At the PBEsol level, randomly distributed Hf_Al substitutional defects in NiAl (nickel monoaluminide) [Pm-3m] (defect-to-lattice-site ratio 11.8:100, corresponding to 24% of the aluminum positions) (remark: not fully relaxed) shows a smallest nearest-neighbour separation between hafnium atoms of 2.93 angstrom, a d_min(Hf–Al) of 2.81 angstrom, a d_min(Hf–Ni) of 2.47 angstrom, a smallest nearest-neighbour separation between aluminum atoms of 2.72 angstrom, a d_min(Al–Ni) of 2.28 angstrom and a smallest nearest-neighbour separation between nickel atoms of 2.48 angstrom.